DFT results

Compound; Symmetry; System; Functional; Result; expt.
Al2NP; Pmc21; under an applied pressure of 8 GPa; r2SCAN meta-GGA; calculated minimum direct band gap 1.194 eV; -
ZnAu2Pd; P4mm; -; PET-OMat-S (machine-learned potential); lowest zone-centre optic mode frequency (negative when imaginary) 62.87 cm-1; -
MgCN2; I-42d; -; r2SCAN meta-GGA; lowest zone-centre optic mode frequency (negative when imaginary) 83.33 cm-1; -
TiRuNiZn; Pmmm; on the lattice of ScRuNiZn; GGA-PBEsol; net magnetic moment μ 0.0 μB/atom; -
Au3Hf2Mg; P4/mmm; under an applied pressure of 10 GPa; optB86b-vdW; electronic density of states near the Fermi level (within about 0.2 eV) 0.706 states/eV per atom; -
Ag2CaSrP2; P-3m1; -; PET-MAD-S 1.6 (machine-learned potential); lowest zone-centre optic mode frequency (negative when imaginary) 77.21 cm-1; -
AgCuCdSnSeS3; P1; +3% biaxial strain in the (010) plane; PET-MAD-S 1.6 (machine-learned potential); mean atomic volume 24 A^3/atom; -
ordered Mg0.5Hg0.5S; C2/m; -; r2SCAN meta-GGA; "orientationally averaged electronic relative permittivity εr,∞ 5.362; n∞ (orientational average) 2.316"; -
Zn2Rh3Mo; P4/mmm; -; GGA-PBEsol; B0 226 GPa; -
AlAsO4; I41md; -; GGA-PBEsol; heat of formation -2.0 eV/atom; AlAsO4 (P3121): formation enthalpy -1431.1 kJ/mol (298.15 K)
L12 Al3Ti; -; -; SevenNet-l3i5 (machine-learned potential); mean atomic volume 16 A^3/atom; -
MgZn4Se2Te3; R3m; +2% uniaxial strain along [1-100], other dimensions held; GGA-PBEsol; "E_strained − E_unstrained 2.683 meV atom⁻¹; uniaxial normal stress (compression negative) 1.595 GPa"; -